Computed values

CdMgTe2 (P3m1), P substituting for Te (next to 3 Cd and 1 Mg), under +1.6% of biaxial strain in the (0001) plane, 1 in 18
functional: PBEsol
unit-cell edge length a: 4.649 Å
lattice parameter c: 7.274 Å
mean dopant-site bond length (CN = 4): 2.519 Å
atomic volume change ΔΩ/Ω0: -1.178 %

white tin (Sn)
functional: PBE
DOS within ~0.4 eV of EF: 0.493 states/eV per atom